{"formula": "corundum-type Ga2O3", "case": "bismuth at the gallium position", "xc": "HSE06", "remark": "spin-orbit coupling matters here, and is left out; the host's gap may be too narrow", "transition level (2+/0) above E_v [eV]": 2.40, "transition level (2+/0) below E_c [eV]": 2.24}
{"formula": "interstitial O in loosely packed, low-density amorphous InGaZnO4 (5.53 g/cm³)", "case": "at a site where it rests at charge 0 as a peroxide ion, with O bonded to Zn at 2.00 Å, In at 2.12 Å, Zn at 2.35 Å, In at 2.64 Å, and O bonded to In at 2.09 Å", "xc": "r2SCAN", "remark": "a learned potential made the glass; not checked against measurements, and a related check on crystals missed; one site in one model", "transition level (0/2-) above E_v [eV]": 0.03}
{"formula": "β-Si3N4", "sg": "P63/m", "case": "As on N's site, on the 6h site with 3 Si neighbours at a mean 1.74 Å", "xc": "DD-RSH-CAM", "transition level (2+/0) above E_v [eV]": 1.53, "transition level (2+/0) below E_c [eV]": 5.35, "transition level (0/2-) above E_v [eV]": 5.64, "transition level (0/2-) below E_c [eV]": 1.24}
{"formula": "vacancy of W beside O on Se's site in free-standing monolayer 2H-WSe2", "xc": "rev-vdW-DF2", "remark": "such values missed their lab check", "double acceptor level (1-/2-) above E_v [eV]": 1.76, "double acceptor level (1-/2-) below E_c [eV]": -0.16, "ε(-1/-2) vs. vacuum [eV]": -3.56}